With LAK on r2SCAN geometries, we obtain for an O atom (bonded to 1 In, 1 Ga and 1 Zn; 2.58 Å from the defect) at an O vacancy holding one H (charge -1; as H on metal; the missing O was bonded to 1 In, 1 Ga and 1 Zn; nearest metals In at 1.7 Å, Zn at 1.8 Å, Ga at 2.3 Å, In at 3.7 Å and In at 4.2 Å) in reduced-density amorphous InGaZnO₄ (ρ = 4.75 g cm⁻³) (remark: such values missed their lab check; a learned potential made the glass; metals trap two of the electrons, and in HSE06 such forms are almost never as stable as charge +1) a quadrupole coupling C_Q of ¹⁷O of 5.39 MHz.